DFT results

Compound & Space group & Theory & Result \\
\hline
(0001) Ca$_{4}$Fe$_{14}$O$_{25}$ surface & No. 155 & r2SCAN+U & ionization potential 5.36 eV \\
Ba3VSe5 & I4/mcm & r2SCAN+D4 & volume per atom 30.3 Å^3/atom \\